AgMgF4 (P2_1/c) was studied in HSE06 hybrid DFT, where its ε∞ equals 2.57, its index of refraction equals 1.60, its birefringence Δn equals 0.101, its normal-incidence reflectivity from ε∞ equals 0.053 and its electronic polarizability equals 6.14 Å³ per formula unit.
Y6TeO12 (R-3) was studied in r2SCAN meta-GGA, where its ε∞ equals 3.86, its ε0 − ε∞ equals 10.2, its index of refraction equals 1.96, its birefringence Δn equals 0.028, its normal-incidence reflectivity from ε∞ equals 0.106 and its electronic polarizability equals 30.1 Å³ per formula unit.
Within r²SCAN and PBEsol+U, MgCr2S4 (Fd-3m) is found to have an ε∞ of 8.20, an ε0 − ε∞ of 3.07, an index of refraction of 2.86, a birefringence Δn of 0.000, a normal-incidence reflectivity from ε∞ of 0.233 and an electronic polarizability of 22.2 Å³ per formula unit.
Within HSE06 hybrid DFT, GeOSe (P21/c) is found to have an ε∞ of 4.45, an index of refraction of 2.11, a birefringence Δn of 0.603, a normal-incidence reflectivity from ε∞ of 0.127 and an electronic polarizability of 8.32 Å³ per formula unit.
LaZnSbO (P4/nmm) was studied in HSE06 hybrid DFT, where its ε∞ equals 9.65, its index of refraction equals 3.11, its birefringence Δn equals 0.476, its normal-incidence reflectivity from ε∞ equals 0.263 and its electronic polarizability equals 15.2 Å³ per formula unit.
Within r2SCAN meta-GGA, CaNb2O3(PO4)2 (C2/c) is found to have an ε∞ of 3.87, an ε0 − ε∞ of 17.6, an index of refraction of 1.97, a birefringence Δn of 0.087, a normal-incidence reflectivity from ε∞ of 0.106 and an electronic polarizability of 24.6 Å³ per formula unit.
Within r²SCAN and HSE06, Gd3CuSnS7 (P63) is found to have an ε∞ of 6.67, an ε0 − ε∞ of 8.43, an index of refraction of 2.58, a birefringence Δn of 0.022, a normal-incidence reflectivity from ε∞ of 0.195 and an electronic polarizability of 40.9 Å³ per formula unit.
Rb3Sb2Br9 (P-3m1) was studied in HSE06 hybrid DFT, where its ε∞ equals 4.16, its index of refraction equals 2.04, its birefringence Δn equals 0.011, its normal-incidence reflectivity from ε∞ equals 0.117 and its electronic polarizability equals 60.9 Å³ per formula unit.
Within HSE06 hybrid DFT, V2O5 (Cc) is found to have an ε∞ of 4.65, an index of refraction of 2.16, a birefringence Δn of 0.349, a normal-incidence reflectivity from ε∞ of 0.134 and an electronic polarizability of 12.3 Å³ per formula unit. As measured, V2O5 (Pmmn) has an electronic permittivity of 4 and a refractive index of 2.42.
Within r2SCAN meta-GGA, Ca2ZnO3 (Immm) (remark: has imaginary modes) is found to have an ε∞ of 3.96, an index of refraction of 1.99, a birefringence Δn of 0.034, a normal-incidence reflectivity from ε∞ of 0.110, an electronic polarizability of 8.80 Å³ per formula unit and a maximum polar-mode LO frequency ωLO of 593 cm^-1.
Within HSE06 hybrid DFT, BaTi6O13 (P-1) is found to have an ε∞ of 5.09, an index of refraction of 2.26, a birefringence Δn of 0.076, a normal-incidence reflectivity from ε∞ of 0.149 and an electronic polarizability of 31.7 Å³ per formula unit.
Within HSE06 hybrid DFT, SrMo3(BO3)4 (P1) is found to have an ε∞ of 4.03, an index of refraction of 2.01, a birefringence Δn of 0.091, a normal-incidence reflectivity from ε∞ of 0.112 and an electronic polarizability of 26.8 Å³ per formula unit.